HSE06 run on interstitial silver near the interface between amorphous HfO2 and the underlying amorphous In3GaZn2O8, 0.5 Å into the amorphous In3GaZn2O8 from interface 2, bonded to 4 O at charge +3, bonded to 3 O + 1 Zn at charge +1 (remark: one site in one model; this method missed its lab check) finished: isotropic HFCC (107Ag) of the atom with the largest spin population, charge state +2 = 66.2 MHz